Crystal & Symmetry & System & Method & Remark & Result \\
\hline
tetragonal AcSF & P4/nmm, #129 & nitrogen replacing sulfur & r2SCAN with HSE06 band edges & further charges may be stable & (+3/+2) level relative to the valence band maximum 0.13 eV \\
orthorhombic Ca$_3$In$_2$As$_4$ & Pnnm, #58 & gadolinium replacing calcium, site 2a at 0 0 0 & r2SCAN+rVV10 with HSE06 band edges & 4f levels left out & (+1/0) level relative to the valence band maximum 0.87 eV; donor ionization energy (+1/0) 0.01 eV \\
trigonal AgScSe$_2$ & P$\bar{3}$m1, #164 & hydrogen interstitial defect & HSE06 & - & (+1/-1) level relative to the valence band maximum 0.79 eV; (+1/-1) level's depth below the conduction band minimum 0.73 eV \\
NaBS2O8 & P2/c & Cl on O's site, site 4g at 0.16 0.15 0.99 & r2SCAN with HSE06 band edges & further charges may be stable & (+1/-1) level relative to the valence band maximum 3.77 eV; (+1/-1) level's depth below the conduction band minimum 4.48 eV \\
Ba3(BO3)P & P63/mmc & Gd on Ba's site, site 2b at 0 0 0.25 & r2SCAN with HSE06 band edges & further charges may be stable; 4f levels left out & (+1/0) level relative to the valence band maximum 2.21 eV; donor ionization energy (+1/0) 0.06 eV \\
tetragonal Cu$_2$MgGeTe$_4$ & I$\bar{4}$2m, #121 & hydrogen interstitial defect & HSE06 & - & (+1/-1) level relative to the valence band maximum 0.49 eV; (+1/-1) level's depth below the conduction band minimum 0.39 eV \\
monoclinic Ba$_2$MgSi$_2$O$_7$ & - & oxygen vacancy, site 8f at 0.2 0.16 0.77 & HSE06 & - & (+2/0) level relative to the valence band maximum 3.26 eV; (+2/0) level's depth below the conduction band minimum 2.99 eV \\
monoclinic Cu$_3$POSe$_3$ & Cm, #8 & fluorine replacing oxygen & HSE06 & - & (+1/-1) level relative to the valence band maximum 0.32 eV; (+1/-1) level's depth below the conduction band minimum 0.95 eV \\
cubic ZrCoBi & F$\bar{4}$3m, #216 & hydrogen interstitial defect & HSE06 & - & (+1/-1) level relative to the valence band maximum 1.09 eV; (+1/-1) level's depth below the conduction band minimum 0.22 eV \\
amorphous Hf$_{18.18}$Si$_{18.18}$N$_{18.18}$O$_{45.45}$ & - & nitrogen vacancy, mean over sites & HSE06 & this method failed its lab check in oxides; a learned potential made the glass & (+2/+1) level relative to the valence band maximum 1.98 eV; (+2/+1) level's depth below the conduction band minimum 2.40 eV \\
rhombohedral Sr$_2$O(CN$_2$) & R$\bar{3}$m, #166 & manganese replacing strontium & r2SCAN with HSE06 band edges & - & (+2/+1) level relative to the valence band maximum 0.84 eV; (+2/+1) level's depth below the conduction band minimum 4.08 eV \\
rock-salt PbSe & Fm-3m & interstitial H & HSE06 & further charges may be stable & (+1/-1) level relative to the valence band maximum 0.67 eV; (+1/-1) level's depth below the conduction band minimum 0.05 eV \\